DFT results

With transition-state theory on r2SCAN+rVV10 (no better than guessing on published processes), we obtain for the initial uptake of MoCl5 after the inhibitor butylphosphonic acid (100 Pa; a layer with a one-molecule gap in each cell wherever it stays) on adsorbate-free C54-TiSi2(001) with respect to amorphous SiO2 with 4.1 surface OH groups/nm² (precursor pressure of 10 Pa) (remark: this method missed its lab check on sticking probabilities; first steps on ideal surfaces, not a film's selectivity; one patch of a glass that a learned potential made; the slab has a lower form; this approach missed its lab check on selectivity) a log10 of the uptake rate on TiSi2(001) over that on SiO2 at 250 °C of 0.9.